We ran r2SCAN meta-GGA on MgRh$_{4}$Zn$_{2}$Ga in P4/mmm, tetragonal and found that its real part ε$_{1}$ of the complex permittivity for 633 nm light is -0.54 and its imaginary dielectric function ε$_{2}$(633 nm) is 13.
When CaLaPd$_{5}$Ge$_{2}$ in P4/mmm, tetragonal is calculated with r2SCAN meta-GGA, the real part ε$_{1}$ of the complex permittivity for 633 nm light is 0.36 and the imaginary dielectric function ε$_{2}$(633 nm) is 19.
When IrPt2Al3 in P4/mmm is calculated with r2SCAN meta-GGA, the real part ε$_{1}$ of the complex permittivity for 633 nm light is -3.9 and the imaginary dielectric function ε$_{2}$(633 nm) is 9.1.
When CaAg3In3 in Pmmn is calculated with r2SCAN meta-GGA, the real part ε$_{1}$ of the complex permittivity for 633 nm light is -14 and the imaginary dielectric function ε$_{2}$(633 nm) is 16.
We ran r2SCAN meta-GGA on Mn$_{2}$FeSnN in P4/mmm, tetragonal and found that its real part ε$_{1}$ of the complex permittivity for 633 nm light is 0.41 and its imaginary dielectric function ε$_{2}$(633 nm) is 19.
When YMg$_{5}$Rh$_{6}$ in Cmmm, orthorhombic is calculated with r2SCAN meta-GGA, the real part ε$_{1}$ of the complex permittivity for 633 nm light is -5.7 and the imaginary dielectric function ε$_{2}$(633 nm) is 15.
We ran r2SCAN meta-GGA on CaMg$_{3}$Ag$_{4}$ in P4/mmm, tetragonal and found that its real part ε$_{1}$ of the complex permittivity for 633 nm light is -20 and its imaginary dielectric function ε$_{2}$(633 nm) is 8.8.
We ran r2SCAN meta-GGA on Ag3PdF8 in R-3m and found that its real part ε$_{1}$ of the complex permittivity for 633 nm light is 1.9 and its imaginary dielectric function ε$_{2}$(633 nm) is 3.1.
When Th$_{2}$GeSe in R$\bar{3}$m, rhombohedral is calculated with r2SCAN+rVV10, the real part ε$_{1}$ of the complex permittivity for 633 nm light is 5.1 and the imaginary dielectric function ε$_{2}$(633 nm) is 7.8.
We ran r2SCAN meta-GGA on Ti$_{4}$Co$_{3}$Cu in Pmmm, orthorhombic and found that its real part ε$_{1}$ of the complex permittivity for 633 nm light is 8.8 and its imaginary dielectric function ε$_{2}$(633 nm) is 16.
We ran r2SCAN meta-GGA on YMgIr2Ga2 in P-3m1 and found that its real part ε$_{1}$ of the complex permittivity for 633 nm light is -4.5 and its imaginary dielectric function ε$_{2}$(633 nm) is 20.
When Mn$_{2}$GaAl in P4/mmm, tetragonal is calculated with r2SCAN meta-GGA, the real part ε$_{1}$ of the complex permittivity for 633 nm light is 1.9 and the imaginary dielectric function ε$_{2}$(633 nm) is 17.
When CuZnSb2 in Amm2 is calculated with r2SCAN meta-GGA, the real part ε$_{1}$ of the complex permittivity for 633 nm light is -5.3 and the imaginary dielectric function ε$_{2}$(633 nm) is 11.
When Mn2As in P4/nmm is calculated with r2SCAN meta-GGA, the real part ε$_{1}$ of the complex permittivity for 633 nm light is 6.4 and the imaginary dielectric function ε$_{2}$(633 nm) is 17.
When MgZr$_{2}$Ag in P4mm, tetragonal is calculated with r2SCAN meta-GGA, the real part ε$_{1}$ of the complex permittivity for 633 nm light is -8.9 and the imaginary dielectric function ε$_{2}$(633 nm) is 25.
We ran r2SCAN meta-GGA on Hf$_{2}$Pt$_{9}$Au in P4/mmm, tetragonal and found that its real part ε$_{1}$ of the complex permittivity for 633 nm light is 9.5 and its imaginary dielectric function ε$_{2}$(633 nm) is 36.
When Ba$_{2}$AuAl$_{3}$ in Fmmm, orthorhombic is calculated with r2SCAN meta-GGA, the real part ε$_{1}$ of the complex permittivity for 633 nm light is -4.3 and the imaginary dielectric function ε$_{2}$(633 nm) is 5.9.
We ran r2SCAN meta-GGA on VRh$_{5}$Zn$_{4}$ in P4/mmm, tetragonal and found that its real part ε$_{1}$ of the complex permittivity for 633 nm light is -1.6 and its imaginary dielectric function ε$_{2}$(633 nm) is 21.
We ran r2SCAN meta-GGA on Th3Pt in Cmcm and found that its real part ε$_{1}$ of the complex permittivity for 633 nm light is -18 and its imaginary dielectric function ε$_{2}$(633 nm) is 28.
We ran r2SCAN meta-GGA on Y$_{6}$P$_{2}$TeS$_{3}$ in C2/m, monoclinic and found that its real part ε$_{1}$ of the complex permittivity for 633 nm light is -0.95 and its imaginary dielectric function ε$_{2}$(633 nm) is 2.9.
When Y$_{3}$Ir$_{7}$Ga$_{2}$ in R$\bar{3}$m, rhombohedral is calculated with r2SCAN meta-GGA, the real part ε$_{1}$ of the complex permittivity for 633 nm light is -8.1 and the imaginary dielectric function ε$_{2}$(633 nm) is 28.
We ran r2SCAN meta-GGA on Ce6Mg23Sb in Fm-3m and found that its real part ε$_{1}$ of the complex permittivity for 633 nm light is -6.0 and its imaginary dielectric function ε$_{2}$(633 nm) is 18.
We ran r2SCAN meta-GGA on CaNi$_{4}$Ge in Cmmm, orthorhombic and found that its real part ε$_{1}$ of the complex permittivity for 633 nm light is -8.4 and its imaginary dielectric function ε$_{2}$(633 nm) is 18.
We ran r2SCAN meta-GGA on Au$_{4}$SnSb in F$\bar{4}$3m, cubic and found that its real part ε$_{1}$ of the complex permittivity for 633 nm light is 3.9 and its imaginary dielectric function ε$_{2}$(633 nm) is 18.